Calculated properties

Q: What does DFT (PBEsol) give for Al4PN3 [Pm-3m]?
A: The bulk modulus is 190 GPa.

Q: What does DFT (PBEsol) give for NiNb₂Si₂ [C2/m]?
A: The bulk modulus is 216 GPa.

Task: estimate the DFT (PBEsol) result for Au₃Ca₃PSb₂ [P-62m].
Answer: bulk modulus 72 GPa

Task: estimate the PET-MAD-S 1.6 (machine-learned potential) result for Cd₂ZnMgLi₄As₄ [I-42m].
Answer: bulk modulus 53 GPa